First-principles data

* BaCuSi (space group P4/nmm, no. 129), neutral v_Si, 24-atom simulation cell, with respect to the elemental phases: MACE-MPA-0 (machine-learned potential) formation energy 1.00 eV
* AlB4N5 (space group I-4), neutral O interstitial, 30-atom cell, from the pure elements: DFT (r2SCAN) formation energy 3.41 eV
* Ti2Sn2S5Se3 (space group Cm), As substituting for S (site 3 of 4), 1 in 10: DFT (r2SCAN) substitution energy 1.82 eV
* InS2Sc4 (space group Cmcm, no. 63), neutral v_In, 28 atoms per supercell: DFT (r2SCAN) density of states within about 0.4 eV of the Fermi level 0.653 states/eV per atom
* BiScZr, (001) thin film, thickness ≈ 8 Å, indices referred to the ordered cell: HSE12s work function 2.70 eV
* RuB (space group P-6m2), Pb substituting for Ru, 1 in 18: hybrid DFT (HSE06) density of states within about 0.4 eV of the Fermi level 0.229 states/eV per atom
* Au7Ag5 (space group C2/m), neutral Ag vacancy (next to 2 Ag and 10 Au), 36-atom cell: DFT-PBEsol density of states within about 0.4 eV of the Fermi level 0.274 states/eV per atom
* BCaIr (space group C2/m, no. 12), (100) face, slab thickness = 3.5 Å: DFT (r2SCAN) calculated band gap 0.00 eV
* Ag2CuSbS4 (space group I-42m), Te substituting for S, 1 in 16: optB86b-vdW (remark: doubtful: it includes the strain energy of another functional's geometry) substitution energy 0.67 eV
* HfMn4P2 (space group P4_2/mnm, no. 136): DFT (r2SCAN) density of states within about 0.4 eV of the Fermi level 0.869 states/eV per atom, shear modulus (Hill average) 113.5 GPa, Young's modulus (Hill average) 297.3 GPa, elastic constant C11 357.0 GPa, elastic constant C12 221.9 GPa, elastic constant C13 184.7 GPa
* BrClO2Tl2 (space group Pmm2, no. 25), isolated sheet, 2 layers thick: MS1 electron effective mass 0.31 electron masses
* Ba3O9Y4 (space group R3, no. 146), K_Y (site 2 of 4), 1 in every 8 substituted: DFT-PBEsol substitution energy 8.56 eV